[HSE06] MgPbF6 (R-3), on the lattice of CdPbF6: computed direct gap E_g,dir = 5.077 eV